Within BEEF-vdW, MoPd2 in R-3m is found to have a volume of 15.7 Å³/atom. Within PET-OMAD-S (machine-learned potential), ZrN (zirconium nitride) in P-62m (remark: without LO-TO splitting) is found to have a highest zone-center phonon frequency of 654 cm-1.